DFT results

Bi4Se3S3 [Pmc21]
functional: r2SCAN's bands fitted to HSE06's (with spin-orbit coupling)
electronic band gap used (HSE06 hybrid functional, spin-orbit effects included): 1.11 eV

ordered Mg0.8Zn0.2Se [#4], temperature: 900, bands: hse06, carriers: electrons, doping: 19
functional: r2SCAN's bands fitted to HSE06's (with spin-orbit coupling)
electronic band gap used (HSE06 hybrid functional, spin-orbit effects included): 3.29 eV

NaSbI4 [#13], temperature: 600, bands: hse06, carriers: holes, doping: 19
functional: r2SCAN's bands fitted to HSE06's (with spin-orbit coupling)
electronic band gap used (HSE06 hybrid functional, spin-orbit effects included): 2.34 eV

orthorhombic germanium(II) selenide, temperature: 600, bands: hse06, carriers: holes, doping: 19
functional: r2SCAN's bands fitted to HSE06's (with spin-orbit coupling)
electronic band gap used (HSE06 hybrid functional, spin-orbit effects included): 0.91 eV

Na2ZrS3 [C2/m]
functional: r2SCAN's bands fitted to HSE06's (with spin-orbit coupling)
electronic band gap used (HSE06 hybrid functional, spin-orbit effects included): 2.65 eV

ScVO2(TeO3)2 [P21/c]
functional: r2SCAN's bands fitted to HSE06's (with spin-orbit coupling)
electronic band gap used (HSE06 hybrid functional, spin-orbit effects included): 3.77 eV

As2Te2Se [#166], temperature: 900, bands: hse06, carriers: holes, doping: 19
functional: r2SCAN's bands fitted to HSE06's (with spin-orbit coupling)
electronic band gap used (HSE06 hybrid functional, spin-orbit effects included): 0.64 eV

ordered MgTe0.5Se0.5 [#160]
functional: r2SCAN's bands fitted to HSE06's (with spin-orbit coupling)
electronic band gap used (HSE06 hybrid functional, spin-orbit effects included): 2.45 eV

Si3As4 [#215]
functional: r2SCAN's bands fitted to HSE06's (with spin-orbit coupling)
electronic band gap used (HSE06 hybrid functional, spin-orbit effects included): 0.88 eV

CeOBr2 [#194]
functional: r2SCAN's bands fitted to HSE06's (with spin-orbit coupling)
electronic band gap used (HSE06 hybrid functional, spin-orbit effects included): 1.76 eV

alpha-mercury(II) sulfide
functional: r2SCAN's bands fitted to HSE06's (with spin-orbit coupling)
electronic band gap used (HSE06 hybrid functional, spin-orbit effects included): 2.11 eV

β-cadmium indium selenide [#82]
functional: r2SCAN's bands fitted to HSE06's (with spin-orbit coupling)
electronic band gap used (HSE06 hybrid functional, spin-orbit effects included): 1.76 eV

zincospiroffite (Zn2Te3O8)
functional: r2SCAN's bands fitted to HSE06's (with spin-orbit coupling)
electronic band gap used (HSE06 hybrid functional, spin-orbit effects included): 4.80 eV

MgGa2SnN4 [#7], temperature: 900, bands: hse06, carriers: electrons, doping: 19
functional: r2SCAN's bands fitted to HSE06's (with spin-orbit coupling)
electronic band gap used (HSE06 hybrid functional, spin-orbit effects included): 2.59 eV

Hf2ZrN4 [#63]
functional: r2SCAN's bands fitted to HSE06's (with spin-orbit coupling)
electronic band gap used (HSE06 hybrid functional, spin-orbit effects included): 0.72 eV

MgZn2Se3 [#36], temperature: 900, bands: hse06, carriers: electrons, doping: 19
functional: r2SCAN's bands fitted to HSE06's (with spin-orbit coupling)
electronic band gap used (HSE06 hybrid functional, spin-orbit effects included): 2.69 eV